{"compound": "a Ga vacancy with added 2 H near the interface of Al2SiO5 on GaN(0001)", "system": "3.5 Å into the GaN from interface 1, the Ga face, (0001), of GaN against Al2SiO5", "method": "HISS", "remark": "one site in one model; shallow levels aren't counted; includes a wider rearrangement of the stack", "thermodynamically stable charge state for EF at the GaN valence band maximum [e]": 5, "stable charge state at the CBM of GaN [e]": -1}
{"compound": "C on Ga's site near the interface of Si3N4 on the polar faces of GaN", "system": "3.7 Å into the GaN from interface 1, the Ga face, (0001), of GaN against Si3N4", "method": "TASK", "remark": "one site in one model; shallow levels aren't counted", "thermodynamically stable charge state for EF at the GaN valence band maximum [e]": 2, "stable charge state at the CBM of GaN [e]": 0.00}